Simulation summary

At the HSE06, as a correction to r2SCAN+rVV10 level, the BiO2(110) surface (space group C2/c) shows an IP_HSE06 of 6.21 eV and an electron affinity χ of the lowest-energy surface calculated with HSE06 of 3.62 eV.
According to r2SCAN+rVV10, the KNbNd2O6(001) surface (space group C2/m) (remark: 4f levels left out) has an electron affinity (semilocal DFT) of 0.40 eV and an ionization energy (IE) calculated with a semilocal XC functional of 4.45 eV.
At the HSE06 level, AgS7SiSm3 (space group P63) shows a density of 5.25 g/cm3 and a formation energy ΔEcp relative to the most competing phases of -11 meV atom⁻¹.
At the r2SCAN level, AsSc (space group P63/mmc) (non-spin-polarized) shows a density of 4.71 g/cm3, a cohesive energy Ec of 4.96 eV atom⁻¹ and a DOS at EF of 0.117 per eV per atom. In experiments on AsSc (Fm-3m), the cohesive energy is 227 kcal/mol (six-coordinate structure).
At the r2SCAN+rVV10 level, the Cs2NiS4Ta(001) surface (space group C2/c) shows a VBM depth below vacuum of 3.55 eV.
According to r2SCAN+rVV10, In5LaPd (space group P4/mmm) has a K0 of 70 GPa.
At the r2SCAN level, BiPd5Se (space group P4/mmm) shows a volume per atom of 17.5 A^3/atom.
According to PET-MAD, on structures that it relaxed and DFT didn't, the CoLa6Pd2(11-20) surface (space group P-62m) (remark: on the first side of (11−20)) has an activation energy for dissociative chemisorption of H2(g) (ML potential energies and geometries) of 0.00 eV.
According to r2SCAN, with faces that a learned potential relaxed and DFT didn't, Hf2O6Ti (space group Pbcn) has a 5 nm particle formation energy from slabs optimized with a machine learning potential rather than DFT of -3.481 eV atom⁻¹.
According to r2SCAN, the (11-4) surface of Pd7Au5 (space group C2/m) has an E_surf of 1.30 J/m^2.
At the r2SCAN level, Ba2Ge3 (space group Cmcm) shows a density of 5.43 g/cm3, a formation energy ΔEcp relative to the most competing phases of 64 meV atom⁻¹, a cohesive energy Ec of 3.74 eV atom⁻¹ and a DOS at EF of 0.57 per eV per atom.
According to r2SCAN+rVV10, CuNaS2 (space group Pnnm) has a density of 3.25 g/cm3, a formation energy ΔEcp relative to the most competing phases of 37 meV atom⁻¹ and a cohesive energy Ec of 3.49 eV atom⁻¹.